We ran r2SCAN+rVV10 on the (11-20) surface of Sr2NiCu (R3m) (4.2 Å film) and found that its work function is 2.91 eV.

When the Ag2Ca3Zn(101) surface (P4/mmm) (thickness t = 6.9 Å) is calculated with r2SCAN, the work function is 3.09 eV.

When the Ag5Ba6Pd(010) surface (Cmmm) (thickness t = 16.7 Å) is calculated with r2SCAN, the work function is 2.30 eV.

We ran LDA on the AgMnSe2(11-20) surface (R3m) (thickness t = 7.3 Å) (remark: not the ground state) and found that its work function is 5.10 eV.

We ran HSE06 on the Ca3Ga3Ge2Rh(10-10) surface (P-62m) (thickness t = 17.8 Å) and found that its work function is 2.95 eV.

We ran LDA on the CaPb(110) surface (P4/mmm) (thickness t = 20.1 Å) and found that its work function is 3.28 eV.

We ran PBEsol on the Mg4O5V(001) surface (I4/m) (thickness t = 8.5 Å) (remark: not the ground state) and found that its work function is 1.80 eV.

When a (110) film of La2AuGe (about 10 Å thick (on the ordered crystal's own axes), with Lu for the outermost La) is calculated with r2SCAN, the work function is 3.75 eV.

When the Co2La6N(110) surface (C2/m) (thickness t = 7.5 Å) is calculated with r2SCAN, the work function is 2.50 eV.

When the PdRuZr2(110) surface (P4/mmm) (thickness t = 4.6 Å) is calculated with PBEsol, the work function is 3.79 eV.

We ran HSE06 on the Cu2GaPt5(100) surface (Pbam) (thickness t = 10.7 Å) and found that its work function is 4.89 eV.

We ran HSE06 on the Al3Ni5(100) surface (Pbam) (thickness t = 4.9 Å) and found that its work function is 4.43 eV.